DFT-PBE run on CrMoN2 [P3m1], +0.75% shear strain between [11-20] and [0001] (remark: doubtful) finished: average nearest-neighbor distance = 2.080 Å, shortest N nearest-neighbour distance = 2.036 Å, longest N–neighbour distance in the first coordination sphere = 2.220 Å
PET-OMAD-S (machine-learned potential) run on Sn2C3Si3 [R3m] finished: elastic constant C11 = 239.4 GPa, elastic constant C12 = 76.13 GPa, elastic constant C13 = 19.16 GPa, elastic constant C33 = 100.6 GPa, elastic constant C44 = -60.53 GPa
HSEsol run on Zr4HfO10 [R-3m], +1% biaxial strain in the (0001) plane finished: calculated lowest direct band-gap energy E_dir = 5.299 eV
DFT-PBEsol run on Hf3CoRu2B3 [Amm2] finished: longest Hf–neighbour distance in the first coordination sphere = 2.796 Å